We ran DFT-HSE06 on an interstitial B atom (Bᵢ) in zinc-blende ZnS [F4̄3m, No. 216] (using elemental reference phases for the atomic chemical potentials) (remark: a lower state may be missing; not checked against measurements) and found that its formation energy with the Fermi level at midgap is 4.31 eV, its favored charge state for the Fermi level at the gap center is 1 e, its energy of formation for net charge +3 with the electron chemical potential at the VBM is -0.17 eV, its energy of formation for net charge +1 with the electron chemical potential at the VBM is 2.62 eV, its energy of formation for net charge 0 with the electron chemical potential at the VBM is 4.84 eV and its energy of formation for net charge -1 with the electron chemical potential at the VBM is 7.68 eV.
We ran DFT-HSE06 on substitutional Be on the Sb site (Be_Sb) in alpha-Sb₂Te₃ (using elemental reference phases for the atomic chemical potentials) (remark: an unsure finite-size correction; not checked against measurements) and found that its formation energy with the Fermi level at midgap is -0.16 eV, its favored charge state for the Fermi level at the gap center is -1 e and its energy of formation for net charge -1 with the electron chemical potential at the VBM is 0.07 eV.
We ran rev-vdW-DF2 with HSE06 band edges on an interstitial Ta atom (Taᵢ) in As₂Se₃ [C2/m, No. 12] (using elemental reference phases for the atomic chemical potentials) (remark: a lower state may be missing; the guest may have taken a host atom's site; not checked against measurements) and found that its formation energy with the Fermi level at midgap is -0.01 eV and its favored charge state for the Fermi level at the gap center is 3 e.
We ran DFT-HSE06 on an interstitial Co atom (Coᵢ) in LiNbO3-type LiTaO₃ (using elemental reference phases for the atomic chemical potentials) (remark: a lower state may be missing; a hybrid suits this metal reservoir poorly; not checked against measurements) and found that its formation energy with the Fermi level at midgap is -0.62 eV, its favored charge state for the Fermi level at the gap center is 2 e, its energy of formation for net charge +4 with the electron chemical potential at the VBM is -9.38 eV, its energy of formation for net charge +3 with the electron chemical potential at the VBM is -8.40 eV, its energy of formation for net charge +2 with the electron chemical potential at the VBM is -6.05 eV and its energy of formation for net charge +1 with the electron chemical potential at the VBM is -2.16 eV.
When Co on Zn's site in MgZnO2 [Pmc21] (an ordered alloy, with the pure elements as reservoirs) is calculated with rev-vdW-DF2 with HSE06 band edges (remark: not checked against measurements), the formation energy with the Fermi level at midgap is 1.70 eV and the favored charge state for the Fermi level at the gap center is 1 e.
We ran rev-vdW-DF2 with HSE06 band edges on substitutional Sn on the Ga site (Sn_Ga) in GaAlSb₂ [P4̄m2, No. 115] (ordered alloy, chemical potentials referenced to the elemental phases) (remark: not checked against measurements) and found that its formation energy with the Fermi level at midgap is 0.70 eV and its favored charge state for the Fermi level at the gap center is 1 e.
When an interstitial N atom (Nᵢ) in ordered inverse spinel Zn₂SnO₄ [P4₁22, No. 91] (using elemental reference phases for the atomic chemical potentials) is calculated with DFT-HSE06 (remark: a lower state may be missing; not checked against measurements), the formation energy with the Fermi level at midgap is 4.00 eV, the favored charge state for the Fermi level at the gap center is 1 e, the energy of formation for net charge +3 with the electron chemical potential at the VBM is -0.29 eV, the energy of formation for net charge +2 with the electron chemical potential at the VBM is 0.78 eV, the energy of formation for net charge +1 with the electron chemical potential at the VBM is 2.35 eV and the energy of formation for net charge 0 with the electron chemical potential at the VBM is 4.61 eV.
When substitutional N on the O site (N_O) in rhombohedral BaTiO₃ [R3m, No. 160] (using elemental reference phases for the atomic chemical potentials) is calculated with r2SCAN with HSE06 band edges (remark: not checked against measurements), the formation energy with the Fermi level at midgap is 4.98 eV and the favored charge state for the Fermi level at the gap center is -1 e.
We ran DFT-HSE06 on interstitial Mn in MgZnSe2 [P-4m2] (an ordered alloy, with the pure elements as reservoirs) (remark: a lower state may be missing; a hybrid suits this metal reservoir poorly; not checked against measurements) and found that its formation energy with the Fermi level at midgap is 0.16 eV, its favored charge state for the Fermi level at the gap center is 2 e, its energy of formation for net charge +2 with the electron chemical potential at the VBM is -2.78 eV and its energy of formation for net charge +1 with the electron chemical potential at the VBM is -0.63 eV.
We ran DFT-HSE06 on an interstitial Li atom (Liᵢ) in Pb₂ZrTiO₆ [R3m, No. 160] (using elemental reference phases for the atomic chemical potentials) (remark: a lower state may be missing; not checked against measurements) and found that its formation energy with the Fermi level at midgap is -1.36 eV, its favored charge state for the Fermi level at the gap center is 1 e and its energy of formation for net charge +1 with the electron chemical potential at the VBM is -3.32 eV.
We ran rev-vdW-DF2 with HSE06 band edges on substitutional Se on the O site (Se_O) in ZrSiO₄ [I4₁/amd, No. 141] (using elemental reference phases for the atomic chemical potentials) (remark: not checked against measurements) and found that its formation energy with the Fermi level at midgap is 7.18 eV and its favored charge state for the Fermi level at the gap center is 0.00 e.